| compound | space group | functional | mean density of states in a window of roughly ±0.4 eV centred on EF [states/eV per atom] | spin polarization ratio near the Fermi energy [%] | maximum local spin moment [μ_B] |
|---|---|---|---|---|---|
| KVH2Cl2 | P4/mmm, no. 123 | DFT (PBEsol) | 0.526 | 99.95 | 1.335 |